Cr1 K1 S3 (No. 71) by r2SCAN+rVV10 -> nearest neighbours (Cr–S) 2.04 Å, nearest neighbours (K–S) 3.39 Å
Ag1 Y5 Zn4 (No. 123) by r2SCAN -> nearest neighbours (Y–Zn) 3.08 Å, nearest neighbours (Y–Ag) 3.14 Å
Ag4 Sr1 Y3 (No. 123) by r2SCAN -> nearest neighbours (Y–Ag) 3.11 Å, nearest neighbours (Sr–Ag) 3.28 Å
Cu1 S2 Sc1 Se1 Sn1 (No. 63) by r2SCAN -> nearest neighbours (Cu–S) 2.27 Å, nearest neighbours (Cu–Se) 2.46 Å, nearest neighbours (Sc–S) 2.62 Å, nearest neighbours (Sn–S) 2.98 Å
Rh3 V1 Zn2 (No. 65) by r2SCAN -> nearest neighbours (V–Rh) 2.51 Å, nearest neighbours (Rh–Zn) 2.58 Å
Ge2 W1 (No. 139) by r2SCAN -> nearest neighbours (Ge–Ge) 2.65 Å, nearest neighbours (W–Ge) 2.70 Å
Hf3AlC (Cmcm) by r2SCAN -> nearest neighbours (Hf–C) 2.26 Å, nearest neighbours (Hf–Al) 2.88 Å
CdC₁₀N₂H₈Br₂ (No. 65) by r2SCAN+rVV10 -> nearest neighbours (H–C) 1.08 Å, nearest neighbours (N–C) 1.34 Å, nearest neighbours (C–C) 1.38 Å, nearest neighbours (N–Cd) 2.33 Å, nearest neighbours (Cd–Br) 2.79 Å
Au3 Nb1 Se4 (No. 215) by r2SCAN+rVV10 -> nearest neighbours (Nb–Se) 2.52 Å, nearest neighbours (Au–Se) 2.57 Å
Mn1 Ni2 Pt1 (No. 123) by r2SCAN -> nearest neighbours (Mn–Ni) 2.61 Å, nearest neighbours (Ni–Pt) 2.61 Å
Tl2LaPrS4 (P2/m) by r2SCAN+rVV10 -> nearest neighbours (Pr–S) 2.87 Å, nearest neighbours (La–S) 2.89 Å, nearest neighbours (Tl–S) 3.24 Å
N2 S1 Sc4 Sn1 (No. 187) by r2SCAN -> nearest neighbours (Sc–N) 2.26 Å, nearest neighbours (Sc–S) 2.60 Å, nearest neighbours (Sc–Sn) 3.07 Å